Computed values

compound & system & method & remark & result \\
\hline
wurtzite AlN with La on 16.7% of the cation sites & (0001) film at +1% biaxial strain, one quasi-random Al40La8N48 cell, lowest unconstrained path found for polarization reversal in 48 formula units & DFT-PBEsol & not checked against measurements & polarisation switching barrier 45.7 meV per formula unit \\
Lu/Nb co-substituted Pca2₁ Hf0.5Zr0.5O2 (Lu on 12.5% of cation sites, Nb on 12.5% of cation sites) & cell relaxed to zero stress, single Hf12Zr12Lu4Nb4O64 SQS, lowest-energy polarization inversion path found with no imposed uniformity, 32 f.u. & r²SCAN+rVV10 & not checked against measurements & polarisation switching barrier 33.6 meV per formula unit \\
B4-type AlN with 41.7% of its cation sites occupied by Sc, columnar dopant ordering along the c axis & stress-free Al28Sc20N48 supercell, lowest-barrier unconstrained polarization reversal pathway found in 48 f.u. & DFT-r2SCAN & not checked against measurements & polarisation switching barrier 58.8 meV per formula unit \\
polar orthorhombic ZrO2 (space group 29) with cation-site Pb at 6.25% and compensating O vacancies on 3.12% of the O sublattice & fully relaxed, one Zr30Pb2O62 SQS, uniform shift-across (SA) switching path through Pbcm, O passing through the cation planes & r²SCAN+rVV10 & not checked against measurements & polarisation switching barrier 115.1 meV per formula unit; ΔE between final and initial polarization states, E_final − E_initial, with dopants kept on their original sites 0.1 meV per formula unit; spontaneous polarization Ps (half the switched charge along c) 62.9 μC cm⁻² \\
gallium-doped wurtzite Al0.67Sc0.33N (8.33% of cation sites) & (0001)-oriented film at -1% epitaxial strain, biaxial, one Al28Sc16Ga4N48 special quasirandom structure, uniform switching through the hexagonal layered (h-BN-type) phase & DFT (LDA) & not checked against measurements & polarisation switching barrier 268.0 meV per formula unit; ΔE between final and initial polarization states, E_final − E_initial, with dopants kept on their original sites 1.8 meV per formula unit \\
polar orthorhombic ZrO2 (space group 29) with cation-site Sr at 3.12% and compensating O vacancies on 1.56% of the O sublattice & (111) film with εxx = εyy = +3% in the film plane, one Zr31SrO63 SQS supercell, homogeneous reversal, former spacer layers carrying the polarization afterwards and former polar layers acting as spacers & r²SCAN+rVV10 & not checked against measurements & polarisation switching barrier 17.1 meV per formula unit; ΔE between final and initial polarization states, E_final − E_initial, with dopants kept on their original sites 8.8 meV per formula unit; spontaneous polarization Ps (half the switched charge along c) 38.9 μC cm⁻²; spontaneous polarization along the film normal 21.8 μC cm⁻² \\
gadolinium-doped wurtzite Ga0.75Sc0.25N (12.5% of cation sites) & σ = 0, Ga30Sc12Gd6N48 SQS (one configuration), homogeneous P reversal, wurtzite → h-BN-like → inverted wurtzite & DFT-r2SCAN & not checked against measurements & polarisation switching barrier 209.9 meV per formula unit; ΔE between final and initial polarization states, E_final − E_initial, with dopants kept on their original sites 3.4 meV per formula unit \\
Sn-doped polar orthorhombic HfO2 (Pca2₁) with Sn on 18.8% of cation sites & fully relaxed, one Hf26Sn6O64 SQS, uniform shift-across (SA) switching path through Pbcm, O passing through the cation planes & DFT (LDA) & not checked against measurements & polarisation switching barrier 158.2 meV per formula unit; ΔE between final and initial polarization states, E_final − E_initial, with dopants kept on their original sites 1.0 meV per formula unit; spontaneous polarization Ps (half the switched charge along c) 71.6 μC cm⁻² \\
wurtzite polymorph of Al0.75Sc0.25N with 4.17 vacancies per 100 cation sites charge-balanced by 4.17 vacancies per 100 N sites & cell relaxed to zero stress, single Al34Sc12N46 SQS, lowest-energy polarization inversion path found with no imposed uniformity, 48 f.u. & DFT (LDA) & not checked against measurements & polarisation switching barrier 52.1 meV per formula unit \\
Ca/Ge co-substituted wurtzite AlN with cation-site fractions of 12.5% Ca and 12.5% Ge & σ = 0, Al36Ca6Ge6N48 SQS (one configuration), homogeneous P reversal, wurtzite → h-BN-like → inverted wurtzite & DFT-r2SCAN & not checked against measurements & polarisation switching barrier 281.8 meV per formula unit; ΔE between final and initial polarization states, E_final − E_initial, with dopants kept on their original sites -7.3 meV per formula unit; spontaneous polarization Ps (half the switched charge along c) 128.0 μC cm⁻² \\
wurtzite Al0.75Sc0.25N with In on 16.7% of the cation sites & stress-free, one quasi-random Al28Sc12In8N48 cell, lowest unconstrained path found for polarization reversal in 48 formula units & DFT-r2SCAN & not checked against measurements & polarisation switching barrier 73.1 meV per formula unit \\
indium-doped wurtzite Al0.67Sc0.33N (12.5% of cation sites) & cell relaxed to zero stress, single Al26Sc16In6N48 SQS, lowest-energy polarization inversion path found with no imposed uniformity, 48 f.u. & DFT-r2SCAN & not checked against measurements & polarisation switching barrier 74.9 meV per formula unit \\
yttrium-doped wurtzite GaN (33.3% of cation sites) & (0001)-oriented film at -3% epitaxial strain, biaxial, one Ga32Y16N48 special quasirandom structure, uniform switching through the hexagonal layered (h-BN-type) phase & DFT (LDA) & not checked against measurements & polarisation switching barrier 434.3 meV per formula unit; ΔE between final and initial polarization states, E_final − E_initial, with dopants kept on their original sites 2.5 meV per formula unit \\
Ga/Ta co-substituted Pca2₁ ZrO2 (Ga on 6.25% of cation sites, Ta on 6.25% of cation sites) & all stresses relaxed to zero, one SQS model Zr28Ga2Ta2O64, homogeneous (not domain-wall) switching with polar and spacer layers swapped & r²SCAN+rVV10 & not checked against measurements; the band's highest image may be no saddle; another path to the same state is lower & polarisation switching barrier 68.4 meV per formula unit \\
Be,O-codoped wurtzite GaN with 8.33% of the cation sites occupied by Be and 8.33% of the anion sites by O & σ = 0, Ga44Be4N44O4 SQS (one configuration), homogeneous P reversal, wurtzite → h-BN-like → inverted wurtzite & r²SCAN+rVV10 & not checked against measurements & polarisation switching barrier 436.9 meV per formula unit; ΔE between final and initial polarization states, E_final − E_initial, with dopants kept on their original sites 1.9 meV per formula unit; spontaneous polarization Ps (half the switched charge along c) 133.0 μC cm⁻² \\
polar orthorhombic Hf0.5Zr0.5O2 (space group 29) with cation-site Y at 6.25% and compensating O vacancies on 1.56% of the O sublattice & (001) film, +2% biaxial strain, Hf15Zr15Y2O63 SQS cell, homogeneous polarization switching via Pbcm with O crossing the cation planes & DFT-PBEsol & not checked against measurements & polarisation switching barrier 153.8 meV per formula unit; ΔE between final and initial polarization states, E_final − E_initial, with dopants kept on their original sites 4.1 meV per formula unit; spontaneous polarization Ps (half the switched charge along c) 68.7 μC cm⁻² \\
polar orthorhombic Hf0.5Zr0.5O2 (space group 29) with cation-site Ca at 3.12% and compensating O vacancies on 1.56% of the O sublattice & (111) film with εxx = εyy = +2% in the film plane, one Zr16Hf15CaO63 SQS supercell, homogeneous reversal, former spacer layers carrying the polarization afterwards and former polar layers acting as spacers & DFT-r2SCAN & not checked against measurements; another path to the same state is lower & polarisation switching barrier 49.1 meV per formula unit \\
polar orthorhombic Hf0.5Zr0.5O2 (space group 29) with cation-site In at 12.5% and compensating O vacancies on 3.12% of the O sublattice & all stresses relaxed to zero, one SQS model Hf14Zr14In4O62, homogeneous (not domain-wall) switching with polar and spacer layers swapped & DFT-r2SCAN & not checked against measurements & polarisation switching barrier 41.8 meV per formula unit; ΔE between final and initial polarization states, E_final − E_initial, with dopants kept on their original sites 29.9 meV per formula unit; spontaneous polarization Ps (half the switched charge along c) 40.4 μC cm⁻² \\
Si-doped polar orthorhombic HfO2 (Pca2₁) with Si on 6.25% of cation sites & (111) thin film, +2% epitaxial strain, one Hf30Si2O64 SQS supercell, lowest unconstrained path found for ferroelectric switching of 32 f.u. & r²SCAN+rVV10 & not checked against measurements; the polar phase is strongly distorted; the path passes a structure below both polar states & polarisation switching barrier 4.8 meV per formula unit \\
polar orthorhombic ZrO2 (space group 29) with cation-site Zn at 6.25% and compensating O vacancies on 3.12% of the O sublattice & all stresses relaxed to zero, one SQS model Zr30Zn2O62, homogeneous (not domain-wall) switching with polar and spacer layers swapped & DFT-PBEsol & not checked against measurements & polarisation switching barrier 26.8 meV per formula unit; ΔE between final and initial polarization states, E_final − E_initial, with dopants kept on their original sites 24.3 meV per formula unit; spontaneous polarization Ps (half the switched charge along c) 42.3 μC cm⁻² \\
V,N-codoped polar orthorhombic HfO2 (Pca2₁) with V on 3.12% of cation sites and N on 1.56% of anion sites & fully relaxed, one Hf31VO63N SQS, uniform shift-across (SA) switching path through Pbcm, O passing through the cation planes & DFT-r2SCAN & not checked against measurements & polarisation switching barrier 174.5 meV per formula unit; ΔE between final and initial polarization states, E_final − E_initial, with dopants kept on their original sites 0.1 meV per formula unit; spontaneous polarization Ps (half the switched charge along c) 71.5 μC cm⁻² \\
polar orthorhombic (Pca21) HfO2 with Ba on 3.12% of the cation sites and compensating vacancies on 1.56% of the O sites & (001) film at -2% biaxial strain, one quasi-random Hf31BaO63 cell, uniform polarization reversal with the polar and spacer layers swapping roles & DFT (LDA) & not checked against measurements & polarisation switching barrier 92.9 meV per formula unit; ΔE between final and initial polarization states, E_final − E_initial, with dopants kept on their original sites 40.0 meV per formula unit; spontaneous polarization Ps (half the switched charge along c) 57.7 μC cm⁻² \\
polar orthorhombic HfO2 (space group 29) with cation-site Yb at 6.25% and compensating O vacancies on 1.56% of the O sublattice & stress-free, one Hf30Yb2O63 SQS, homogeneous ferroelectric reversal along the tetragonal-mediated path & DFT-PBEsol & not checked against measurements; the tetragonal structure is distorted & polarisation switching barrier 61.5 meV per formula unit; ΔE between final and initial polarization states, E_final − E_initial, with dopants kept on their original sites 11.7 meV per formula unit; spontaneous polarization Ps (half the switched charge along c) 50.0 μC cm⁻² \\
polar orthorhombic Hf0.5Zr0.5O2 (space group 29) with cation-site Ca at 6.25% and compensating O vacancies on 3.12% of the O sublattice & stress-free, one Hf15Zr15Ca2O62 SQS, homogeneous ferroelectric reversal along the tetragonal-mediated path & r²SCAN+rVV10 & not checked against measurements; the tetragonal structure is distorted & polarisation switching barrier 46.2 meV per formula unit; ΔE between final and initial polarization states, E_final − E_initial, with dopants kept on their original sites 40.1 meV per formula unit; spontaneous polarization Ps (half the switched charge along c) 43.4 μC cm⁻² \\